First-principles data

## AlIn3Se4 (space group Cm, monoclinic)
LDA results
remark: doubtful: it includes the strain energy of another functional's geometry
heat of formation: -0.53 eV per atom

## V8Mo3 (space group C2/m, monoclinic)
rMS-RPBEl results
remark: doubtful: it includes the strain energy of another functional's geometry
heat of formation: -0.09 eV per atom

## MgMoF6 (space group C2/m, monoclinic), free-standing 2D crystal, 1 monolayer
LDA results
remark: doubtful: it includes the strain energy of another functional's geometry
heat of formation: -2.91 eV per atom

## TaNbMoP3 (space group Cm)
HSE06 results
remark: doubtful: it includes the strain energy of another functional's geometry
heat of formation: -0.98 eV per atom

## TaNi2Ga (space group Fm-3m, cubic)
r2SCAN+rVV10 results
heat of formation: -0.38 eV per atom

## Ca3PbCu4As4F4 (space group I4mm)
PET-MAD-S 1.6 (machine-learned potential) results
heat of formation: -1.70 eV per atom

## MnZrS3 (space group P21/m)
optB86b-vdW results
remark: doubtful: it includes the strain energy of another functional's geometry
heat of formation: -1.26 eV per atom

## GaAl5P4As2 (space group P3m1, trigonal)
r2SCAN+D3(BJ)-ATM results
heat of formation: -0.65 eV per atom